Formula & Case & Theory & Remark & Result \\
\hline
hydroxylated α-cristobalite SiO$_2$(101) (single silanols, 4.9 OH/nm²) & reaction O-Zr(NEtMe)3* → O-Zr(NEtMe)(NMeCHMe)* + HNEtMe (hydrogen transfer between ligands; following O-H* + Zr(NEtMe)4 → O-Zr(NEtMe)3* + HNEtMe; the grafted Zr is bonded to one O and one OH of the surface), calculated in a cell of 1.63 square nanometers & transition-state theory on r2SCAN+rVV10 & not checked against measurements; the products lie above the transition state & log₁₀[k(100 °C)/s⁻¹] for the barrier-crossing step -3.2; log₁₀[k(200 °C)/s⁻¹] for the barrier-crossing step 0.3; log₁₀[k(300 °C)/s⁻¹] for the barrier-crossing step 2.5; log₁₀[k(400 °C)/s⁻¹] for the barrier-crossing step 4.1 \\
(111)-oriented germanium in which every top surface atom carries one H atom & etch step (*Ge)2GeF2 + HF(g) + HF(g) → (*Ge)GeF3 + *GeH + HF(g) (HF breaking the Ge-Ge back bond, with a second HF as the proton's relay; once the site has reacted with 1 HF), computational cell spanning 1.25 nm² in the surface plane & transition-state theory on rev-vdW-DF2//r2SCAN+rVV10 & r2SCAN+rVV10 missed its lab check on barriers; a lower path may exist & base-10 logarithm of the first-order rate constant in s⁻¹ for reaction of the adsorbed reactant at 25 °C -24.5; base-10 logarithm of the first-order rate constant in s⁻¹ for reaction of the adsorbed reactant at 250 °C -9.1; base-10 logarithm of the first-order rate constant in s⁻¹ for reaction of the adsorbed reactant at 600 °C -0.9 \\